First-principles data

amorphous HfO2 surface with an OH density of 6.7 nm⁻², reaction MoOCl4 → MoOCl3* + Cl*, 1.19 nm² supercell by rev-vdW-DF2//r2SCAN+rVV10 (remark: r2SCAN+rVV10 missed its lab check on barriers; a lower path may exist; a proton moves first, over the path's highest saddle; includes a rearrangement of the surface; one patch of a glass that a learned potential made; other bonds change too) => energy barrier with respect to the adsorbed state 0.36 eV